{"compound": "monoclinic Ge1 Nb4 Si3 W2", "space_group": "Cm, no. 8", "method": "r²SCAN", "density of states within about 0.4 eV of the Fermi energy [states/eV per atom]": 0.550, "energy per atom referenced to the Amm2 atomic arrangement [meV per atom]": 1.139}
{"compound": "tetragonal Ni2 Pt5", "space_group": "I4/mmm, no. 139", "method": "HSE", "remark": "doubtful: the run may have ended in a false, metastable or unconverged electronic or spin state", "density of states within about 0.2 eV of the Fermi energy [states/eV per atom]": 0.574, "spin polarisation near the Fermi level [%]": -48.92, "largest local spin magnetic moment μ_spin [Bohr magnetons]": 1.101}
{"compound": "trigonal C4 Hf1 Si1 Ti2", "space_group": "P3m1, no. 156", "method": "LAK", "calculated band gap [eV]": 1.20}
{"compound": "alpha-quartz silicon dioxide", "system": "shear strain of +3.6% between the [112̄0] and [0001] directions", "method": "LAK", "strong optical absorption onset E_onset at 10 μm⁻¹ [eV]": 8.400, "optical reflectivity at a wavelength of 589 nm [%]": 4.490, "refractive index at 589 nm": 1.538, "optical extinction coefficient at a wavelength of 589 nm": 0.000, "refractive index at 193 nm": 1.662, "optical extinction coefficient at a wavelength of 193 nm": 0.000, "observed": "unstrained SiO2 (quartz, P3121): refractive index 1.544 (optical frequencies)"}
{"compound": "LiLuNiGe", "space_group": "F-43m", "method": "HSE", "V/N [Å³/atom]": 14.8}
{"compound": "monoclinic Fe1 I1 S2", "space_group": "C2/m, no. 12", "system": "(001)-plane biaxial strain: +4.5%, cell clamped out of plane", "method": "GGA-PBEsol", "density of states within about 0.4 eV of the Fermi energy [states/eV per atom]": 0.904, "largest local spin magnetic moment μ_spin [Bohr magnetons]": 0.705, "mean in-plane stress (negative in compression) [GPa]": 7.099}
{"compound": "monoclinic As1 Cd2 Sb3 Sn2", "space_group": "C2, no. 5", "method": "r²SCAN", "ΔEf [eV per atom]": -0.11}
{"compound": "hexagonal Co1 Pd3", "space_group": "P6₃/mmc, no. 194", "system": "+0.75% isotropic strain within the (0001) plane", "method": "GGA-PBEsol", "strain perpendicular to the (0001) plane [%]": -0.643}
{"compound": "tetragonal Sb1 Se1 U1", "space_group": "P4/nmm, no. 129", "method": "GGA-PBEsol", "C13 [GPa]": 28.78, "C33 [GPa]": 150.6, "C44 [GPa]": 46.51, "largest local spin magnetic moment μ_spin [Bohr magnetons]": 2.237, "Poisson's ratio (Hill)": 0.291, "observed": "ordered moment 1.5 μB (ZrSiS type, for U)"}
{"compound": "C6HI2N3O6", "space_group": "C2", "method": "HSE06+D3(BJ)", "calculated minimum vertical band gap [eV]": 2.779}
{"compound": "Mg2ZrRh4Ge", "space_group": "P4/mmm", "method": "r²SCAN", "calculated band gap [eV]": 0.00}
{"compound": "orthorhombic Ag1 Au2 Sn1", "space_group": "Cmc2₁, no. 36", "method": "GGA-PBEsol", "ΔEf [eV per atom]": -0.04}
{"compound": "monoclinic Al5 Co2 Cu2 Ni1", "space_group": "Cm, no. 8", "system": "constrained to the Ru₂NiCu₂Al₅ lattice", "method": "r²SCAN", "density of states within about 0.2 eV of the Fermi energy [states/eV per atom]": 0.466}
{"compound": "tetragonal Ir3 Rh5", "space_group": "P4/mmm, no. 123", "method": "r²SCAN", "density of states within about 0.2 eV of the Fermi energy [states/eV per atom]": 1.074}
{"compound": "hexagonal Fe2 La1 Sn1", "space_group": "P6₃/mmc, no. 194", "method": "GGA-PBEsol", "remark": "without LO-TO splitting", "highest optical phonon frequency at Γ [cm^-1]": 267}
{"compound": "hexagonal Mg1 Te2 Zr1", "space_group": "P6₃/mmc, no. 194", "method": "r²SCAN", "Hill-averaged shear modulus GH [GPa]": 37.68, "Young's modulus (Voigt–Reuss–Hill average) [GPa]": 95.59, "C11 [GPa]": 105.4, "C12 [GPa]": 40.16, "C13 [GPa]": 52.46}
{"compound": "orthorhombic Hf3 Nb1 O8", "space_group": "Cmmm, no. 65", "system": "uniaxial strain ε = -1% along [001]", "method": "r²SCAN+D3(BJ)-ATM", "remark": "doubtful: a missing or small moment may come from starting with too little spin, or none", "density of states within about 0.4 eV of the Fermi energy [states/eV per atom]": 0.410}
{"compound": "rhombohedral Ba1 Bi2 Li4", "space_group": "R3̄m, no. 166", "method": "HSE", "calculated minimum vertical band gap [eV]": 1.201, "hole conductivity effective mass (directional harmonic mean) [m_e]": 0.231}
{"compound": "rhombohedral Co1 Rh4 Si2", "space_group": "R3̄m, no. 166", "method": "LDA+SOC", "density of states within about 0.2 eV of the Fermi energy [states/eV per atom]": 1.045, "largest local spin magnetic moment μ_spin [Bohr magnetons]": 1.567, "largest absolute orbital contribution to an atom's magnetic moment [Bohr magnetons]": 0.175}
{"compound": "orthorhombic Ga4 La3 Pd4", "space_group": "Immm, no. 71", "method": "GGA-PBEsol", "ΔEf [eV per atom]": -0.81}
{"compound": "orthorhombic Nb3 W1", "space_group": "Immm, no. 71", "method": "rev-vdW-DF2", "density of states within about 0.2 eV of the Fermi energy [states/eV per atom]": 1.054, "average Fermi velocity [10⁵ m/s]": 4.684}
{"compound": "trigonal Mo1 N3 Ti1 V1", "space_group": "P3m1, no. 156", "method": "WC", "density of states within about 0.2 eV of the Fermi energy [states/eV per atom]": 0.511}
{"compound": "triclinic C₁₅H₁₀O₂", "space_group": "P1̄, no. 2", "system": "at p = 4.5 GPa", "method": "HSE06+D3", "distance from C to its farthest first-shell neighbor [Å]": 1.468, "volume strain εV [%]": -18.01}
{"compound": "rhombohedral Br6 Ir1 Zn1", "space_group": "R3̄, no. 148", "method": "GGA-PBEsol", "V/N [Å³/atom]": 24.2}